When O on C's site with added H near the interface of SiO2 on 4H-SiC(11-20) (2.5 Å into the 4H-SiC from interface 1) is calculated with TASK (remark: one site in one model; one charge is only metastable; includes a wider rearrangement of the stack; the same calculation in HSE06 missed its lab check), the Et − Ev (+2/+1), 4H-SiC is -0.58 eV.